DFT results

r2SCAN gives the (101) surface of Ca2Eu2In2N (I41/amd) a work function of 2.41 eV. r2SCAN gives the Tb-Cu-Au-In compound TbCu₁₆Au₄In₃ (P4̄3m, no. 215) a density of 11.23 g/cm³, an energy above competing phases of 68 meV/atom and a states at Fermi level of 0.36 per eV per atom.